DFT results

Within r2SCAN meta-GGA, MgGa2GeN4 (Pmm2) is found to have a calculated electronic band gap of 1.38 eV.
Gold on the mercury site (next to 4 Te) in CdHg2STe2 (Imm2) (1/10 substitution) was studied in optB88-vdW (remark: doubtful: it includes the strain energy of another functional's geometry), where its ΔE_sub equals 1.21 eV.
Within HSE06 hybrid DFT, a neutral silver monovacancy (next to 12 Ag) in Ag7Cu (Cmmm) (32-atom simulation cell) (remark: doubtful) is found to have a DOS within ~0.4 eV of E_F of 0.217 states/eV per atom.
Ti4CrPd3 (P4/mmm) was studied in MACE-MPA-0 (machine-learned potential) (remark: without LO-TO splitting), where its maximum zone-center phonon frequency (no LO-TO splitting) equals 267 1/cm.
Mn2Co8Al5In (P2/m) was studied in DFT (PBEsol), where its DOS within ~0.4 eV of E_F equals 0.631 states/eV per atom, its spin polarisation in the vicinity of the Fermi level equals 38.89 %, its largest single-site spin moment (m_max) equals 2.821 μ_B and its alloy formation enthalpy from the R-3m parent compounds MnCo4In3 and MnCo4Al3 equals 29.64 meV/atom.
MnCo5Zn2 (I4/mmm) was studied in SevenNet-l3i5 (machine-learned potential), where its E_f equals 0.04 eV atom⁻¹.
CdTa2O6 (cadmium metatantalate) (C2/m) was studied in r2SCAN meta-GGA, where its average distance from Ta to its 6 nearest neighbors equals 2.019 Å.
A neutral O interstitial in Sr8BiSb5 (I-4) (28-atom cell) was studied in r2SCAN meta-GGA (remark: doubtful: a reported test of magnetic order or of stability may not show what is said of it), where its maximum atomic displacement in the host lattice equals 1.329 Å.
Within r2SCAN meta-GGA, Pt substituting for Ir in Zr2V3Ir (R-3m) (12.5% Pt) is found to have a unit-cell parameter a of 5.177 Å, a lattice constant c of 12.81 Å, a mean dopant–neighbour distance over the 6 closest atoms of 2.632 Å and a volume change per atom of 0.108 %.
NiAlCu3 (Cm) was studied in DFT (PBEsol), where its DOS within ~0.4 eV of E_F equals 0.473 states/eV per atom.
Al2InGaP3Sb (Amm2) was studied in DFT (PBEsol) (remark: doubtful), where its static relative permittivity equals 12.9.
Within r2SCAN meta-GGA, magnesium on the scandium site in Sc2Mn3Al (R-3m) (1/8 substitution) is found to have a DOS within ~0.4 eV of E_F of 0.843 states/eV per atom.
Copper on the silver site in B11 TiAg (P4/nmm) (1/16 substitution) was studied in r2SCAN meta-GGA, where its DOS within ~0.4 eV of E_F equals 0.513 states/eV per atom.
Ga2Al2PAs3 (Cm) was studied in DFT (PBEsol), where its calculated maximum gap around the Fermi energy equals 1.246 eV and its calculated energy gap between occupied and unoccupied states equals 1.246 eV.
Sc3Pd2In3 (P-62m) was studied in DFT (PBEsol), where its E_f equals -0.73 eV atom⁻¹.
Within DD-PBE0, Zn2HfO4 (C2/m) is found to have a calculated electronic band gap of 5.16 eV.